DFT results

compound	space group	case	method	remark	result
CdSiN2	R3m	(11-20) surface, 6.3 Å film	PBE	-	electron affinity 4.57 eV
trigonal Zn3MgS2Se2	P3m1	Zn_Mg[0] center, 32-atom supercell, elemental reference states	PBE+D3	doubtful: it includes the strain energy of another functional's geometry	defect formation energy 1.29 eV
EuPbS2	R-3m	-	PBE	-	energy of formation -1.34 eV per atom
Ga2Al3As4Sb	Cm	Sn substituting for Ga (next to 1 As and 3 Sb), 1 in 6	PBEsol	-	computed gap between filled and empty levels 0.000 eV
tetragonal ZrGeSb	P4/nmm	(100) face, 3.8 Å slab	PBE	doubtful	density of states within about 0.2 eV of the Fermi level 0.738 states/eV per atom
CuNi	-	(101)-oriented film, t_film ≈ 8 Å, surface ∥ parent {111}_cubic	LDA	doubtful	density of states within about 0.2 eV of the Fermi level 1.216 states/eV per atom
B1 chromium nitride	-	(110) face, 4.3 Å slab	PBE	not the ground state; doubtful	net moment 1.05 μB per atom
AuAg2	P-3m1	(10-11) surface, 7.2 Å film	PBEsol	-	surface energy 1.22 J/m²